Computed values

formula & symmetry & case & theory & remark & result \\
\hline
chlorinated rutile TiO2(110), with 2.6 terminal Cl and 2.6 bridging Cl per nm² & - & S atom (bonded to H and C, and to Ti of the surface; donating an H bond to O) of intact adsorbed EtSH, coverage 0.87 × 10¹⁴ cm⁻² & PBEsol ΔSCF on r2SCAN+rVV10 geometries & its lab check passed, but had no case like this & core-level S 2p3/2 binding energy (from the vacuum level of the adsorbate-free surface, calibrated to one measured line) 169.28 eV \\
Ir(acac)(CO)2* = Ir(CO)2* + acac* on Ir(211) (Si precoverage 2.2 nm⁻²) & - & 1.82 nm² cell, acac: acetylacetonate & RPBE//rev-vdW-DF2 & the saddle has no imaginary mode on a rigid slab; it binds differently on the clean surface & energy of the transition state less that on the clean surface, both relative to the gas 1.64 eV \\
alpha-phase Al2O3 with a clean exposed (1-102) plane & - & ordered monolayer of the carboxylic acid C11H5F17O2 (R-COOH → RCOO* + H*, R = 1H,1H,2H,2H-perfluorodecyl, H* on a surface anion), 2-molecule cell, 2.74 molecules/nm² & rev-vdW-DF2 & this kind of calculation missed its lab check & monolayer thickness (from the uncoated surface's top atom to the molecules', not counting H) 11.1 Å \\
threefold-coordinated Ge atom with one dangling bond and three O neighbours, near the interface between GeO2 and Ge(001) & - & 3.7 Å into the amorphous GeO2 from interface 2, total charge 0, reaction: Ge-H + NH3 → Ge-NH2 + H2 & HISS & one path at one site in one model; the bonds that change differ from those named; the products have a lower arrangement; not checked against measurements & reverse barrier 1.11 eV; reaction energy (final less initial state) 0.23 eV \\
Si(100)-(2×1), with one Br on each dimer atom & - & one impact of a neutral 25 eV Br atom, incident along the normal, aimed at a point 0.1 Å from the highest Si atom, on a line that passes 0.77 Å from Br 2.1 Å above the top and 0.10 Å from Si at the top, slab at 0 K & PBEsol on r2SCAN geometries & not checked against measurements; one trajectory, not a mean & lasting energy change (of the relaxed slab holding the Br and whatever left it, at rest, over the untouched slab and the free projectile) 3.09 eV \\
titanium disilicide & Cmcm & suspended 0.45 nm diameter [001]-oriented nanowire, modeled as a periodic TiSi3 cell of 4 atoms & r2SCAN & - & share of the bulk's bonds lost in the ideal cut (bonds of up to 3.1 Å) 53 %; share of undercoordinated atoms in the ideal cut 100 % \\
near-interface Si dangling bond with three Si back-bonds at HfSiO4/Si(001) & - & 0.5 Å into the Si from interface 2, the lower (001) face of Si against HfSiO4, total charge 0, reaction: Si• + H2O → Si-OH + H & HSE06 & one path at one site in one model; the released atom ends up bonded, not free; an end point may not be fully relaxed; not checked against measurements & energy of the final state relative to the neutral dangling bond alone and H2O in the gas -0.19 eV \\
ferroelectric lithium tantalate & - & Pd-for-Ta substitution (Pd_Ta) & r2SCAN & - & distance from the Pd atom to its nearest neighbour, O (charge +2) 1.96 Å; displacement of the Pd atom from the lattice site (charge +2) 0.13 Å; distance from the Pd atom to its nearest neighbour, O (charge +1) 1.93 Å; displacement of the Pd atom from the lattice site (charge +1) 0.08 Å; distance from the Pd atom to its nearest neighbour, O (charge 0) 1.90 Å; displacement of the Pd atom from the lattice site (charge 0) 0.09 Å \\
excess Ag atom in non-crystalline In2O3 & - & q = +1, midgap Fermi level, mean over the most stable site in each supercell & HSE06 on r2SCAN geometries & not checked against measurements; a learned potential made the glass & solution energy (against a free Ag atom) -2.07 eV \\
one W_N substitutional defect at 2.1 Å depth under the TiN(100) surface & - & structural relaxation displaces tungsten from the site & RPBE on rescaled rev-vdW-DF2 geometries & the same calculation in rev-vdW-DF2 missed its lab check on pure metals; run without spin, though it may be magnetic; metastable, as a structure with a displaced host atom lies over 1 eV lower & substitution energy (W taken from solid W, N returned to gaseous NH3 minus 3/2 H2) 10.46 eV; segregation energy (from the like site 4.3 Å deep, negative if this site is favored) 0.39 eV \\
monoclinic hafnium dioxide & P2_1/c & Pb-for-Hf substitution (Pb_Hf), charge +1, spin 1/2, about C1 symmetry, nucleus: O with 3 Hf at 2.04 to 2.16 Å, 2.66 Å from the atom with the most spin & HSE06 & - & principal ¹⁷O hyperfine value (smallest in size) 0.76 MHz; principal ¹⁷O hyperfine value (middle in size) 0.96 MHz; principal ¹⁷O hyperfine value (largest in size) -34.3 MHz; core-polarization part of the isotropic ¹⁷O hyperfine coupling 9.87 MHz \\
substitutional indium (In_Hf) near the interface in an amorphous HfO2-on-In2O3 stack, both layers amorphous & - & 0.4 Å deep in the a-HfO2 layer measured from interface 1, bonded to 6 O & HSE06 & one site in one model & net spin moment (charge state -1) 0.00 μB; length of the In atom's shortest bond, to O (charge state -1) 2.101 Å; intrinsic atomic orbital (IAO) charge of the In atom (charge state -1) 1.23 e \\
interstitial O in a stack of amorphous Al2O3 between Ru(0001) electrodes & - & 3.6 Å from the electrode's outer plane at interface 1, in the amorphous Al2O3, 10.5×10¹³ per cm² & HSE06 & one site in one model; the defect moves or rebonds away from this site; includes a wider rearrangement of the stack; run without spin; only its sign was checked against measurements & shift of the electron barrier (positive if the effective work function rises) -0.11 eV \\
the gas-phase ligand exchange BCl3 + Si(CH3)3(N(CH3)2) → BCl2N(CH3)2 + SiCl(CH3)3 & - & - & PW6B95-D3(BJ)//ωB97X-D3(BJ) & not checked against measurements & activation enthalpy at 298 K (from separated reactants, singlet path) -2.8 kJ/mol \\
amorphous Ga-Zn oxide (Ga:Zn = 1:1) & - & O atom (bonded to 1 Ga and 2 Zn; 3.49 Å from the defect) at an O vacancy (charge 0; the missing O was bonded to 4 Zn; nearest metals Zn at 1.8 Å, Zn at 1.8 Å, Zn at 1.9 Å, Zn at 3.0 Å and Ga at 3.3 Å) & r2SCAN & not checked against measurements; a learned potential made the glass; with the core hole its sign may differ & initial-state O 1s binding-energy shift (relative to its element's mean in the defect-free film) -0.39 eV; initial-state O 1s binding-energy shift (relative to the same atom without the defect) -0.14 eV \\
antipolar Pbca-Hf0.5Zr0.5O2 with 6.25% of the host cations replaced by calcium and 12.5% by tantalum & - & stress-free, Hf13Zr13Ta4Ca2O64 SQS supercell, one configuration & r2SCAN+rVV10 & not checked against measurements & shortest edge of the pseudocubic cell 5.008 Å; middle edge of the pseudocubic cell 5.068 Å; longest edge of the pseudocubic cell 5.238 Å \\
4H-SiC(0001), with one H on each top Si atom & - & etch step (*C)SiF3 + HF(g) → *CH + SiF4(g) (HF breaking the last Si-C back bond; once the site has reacted with 2 HF), 0.98 nm² cell & RPBE//r2SCAN+rVV10 & not checked against measurements; may include the relief of strain in an etched pit; on the hexagonally stacked one of this polytype's two terraces; other bonds change too & reaction energy (from the separated reactants to the separated products) -3.70 eV; reaction energy (from the separated reactants to the adsorbed products, before desorption) -3.58 eV; desorption energy of the gaseous product -0.13 eV \\
interstitial H in amorphous Sn-Zn-O with an Sn/Zn atomic ratio of 1/1 & - & 155-atom supercell, sample 6, EF at the CBM, referenced to ½H2 & DD-PBE0 & a learned potential made the glass; the activation energy is too high, to judge by measurements on In-Ga-Zn oxides & lowest formation energy plus long-range migration barrier (charge +1) 0.36 eV \\
slab model of the orthorhombic Pca21 Hf0.5Zr0.5O2 (011) surface (free-standing, 8 cation layers) & - & c-axis polarization, alternating hafnium and zirconium planes, uptake of 4 H2O per face, negative face gaining 1 H⁺ from the positive face, both per 37 Å² cell & one-shot HSE06 on r2SCAN+rVV10 orbitals and geometries & not checked against measurements & surface energy (mean of both faces, relative to the crystal and free H2O at 0 K) -0.3 J/m2; energy relative to the bulk monoclinic (P21/c) phase and free H2O at 0 K -17.2 meV per cation \\
Langmuir–Hinshelwood step Ni(tmeda)(C2H5)Cl* + H* → Ni(tmeda)Cl* + C2H6* on Ni(111) & - & tmeda: tetramethylethylenediamine & harmonic transition-state theory on RPBE//rev-vdW-DF2 & the barrier may be far too high, as the path may not begin at the reactant's lowest pose; only an estimate, as no saddle converged; further bonds break past the saddle & log10 of the forward rate constant in s⁻¹ (200 °C, per site at unit coverages) 10.2; log10 of the forward rate constant in s⁻¹ (300 °C, per site at unit coverages) 10.8; log10 of the forward rate constant in s⁻¹ (400 °C, per site at unit coverages) 11.2; log10 of the backward rate constant in s⁻¹ (300 °C, per site at unit coverages) -4.6 \\
Al(iPr-amd)(CH3)* → Al(CH3)* + iPr-amd* on NiAl(100) (Al-terminated) & - & iPr-amd: N,N'-diisopropylacetamidinate & RPBE//rev-vdW-DF2 & DFT didn't follow the whole path & activation barrier from the adsorbed reactant 0.86 eV \\
Ce-alloyed polar Pca2₁ HfO2 with Ce on 6.25% of cation sites & - & (001)-oriented film at +3% epitaxial strain, biaxial, one Hf30Ce2O64 special quasirandom structure, uniform switching through the Pbcm phase, oxygen ions passing through the cation planes & PBEsol & not checked against measurements & switching barrier 172.4 meV per formula unit; energy of the reversed state relative to the start, with the dopants left in place -0.1 meV per formula unit; spontaneous polarization (half the charge switched along c) 74.4 μC/cm² \\
intermetallic Ru2Al3 & I4/mmm & W diffusing by the vacancy mechanism, substituting for Al, as a complex with a vacant Al site & optB86b-vdW on r2SCAN geometries & the same calculation in r2SCAN missed its lab check & activation energy of diffusion at a fixed vacancy concentration 1.27 eV \\
gaseous SnCl2(NMe2) & - & name: dichloro(dimethylamido)tin & CCSD(T)//ωB97X-D3(BJ) & not checked against measurements; the ion is at best metastable & adiabatic ionization energy 7.87 eV \\